{"formula": "bond-breaking step that turns adsorbed CH3N(CH2)CH3 into adsorbed CH3N(CH2)CH2 plus hydrogen adatom on Al/Ir-terminated IrAl(110)", "xc": "harmonic transition-state theory on optB88-vdW//rev-vdW-DF2", "remark": "the same calculation in rev-vdW-DF2 missed its lab check on barriers", "decadic logarithm of the forward rate coefficient in s⁻¹ at 200 °C": 6.6, "decadic logarithm of the forward rate coefficient in s⁻¹ at 300 °C": 7.6, "decadic logarithm of the forward rate coefficient in s⁻¹ at 400 °C": 8.4, "log10 of the reverse reaction rate per site in s⁻¹ at unit coverages and 300 °C": 3.2}
{"formula": "clean, stepped (001) surface of silicon (2×1, SB steps, rebonded edge)", "case": "reaction SiH4(g) → SiH3* + H* (dissociative adsorption) at the two atoms of the upper terrace's last dimer (bare Si and bare Si), 4.73 nm² surface cell", "xc": "RPBE//r²SCAN+rVV10", "remark": "r2SCAN+rVV10 missed its lab check on barriers; the steps were kept buckled, though a level form with spins is lower in some methods", "barrier height referenced to the adsorbed state [eV]": 0.25, "energy of the transition state above the separated reactants [eV]": 0.29, "reverse barrier height E_b,rev [eV]": 1.94, "ΔE‡_overall, largest rise from any state to a subsequent one [eV]": 0.29}
{"formula": "Cu self-diffusion along the Σ13 (320)[001] symmetric tilt grain boundary in fcc Cu", "xc": "RPBE", "remark": "the same calculation in r2SCAN missed its lab check; may depend on the cell's width", "diffusion activation energy along [2-30], including any defect formation [eV]": 0.68, "change in diffusion activation energy from bulk to boundary (direction of lowest activation energy) [eV]": -1.11}
{"formula": "hydroxyl-covered monoclinic HfO2(-111) with OH densities of 2.3 nm⁻² (terminal) and 2.3 nm⁻² (bridging)", "case": "O atom (bonded to C and Si; accepting an H bond from O) of intact adsorbed (3-aminopropyl)triethoxysilane, at a coverage of 0.76/nm²", "xc": "HSE06 ΔSCF on r²SCAN+rVV10 geometries", "remark": "its lab check passed, but had no case like this; partly dissociated, with a bond stretched by over 18%; a bond of the surface opens", "O 1s core ionization energy (relative to the vacuum level of the surface with no adsorbate, calibrated using one experimental peak) [eV]": 536.86, "binding energy offset of the oxygen 1s photoemission peak from the substrate's own peak [eV]": 1.66}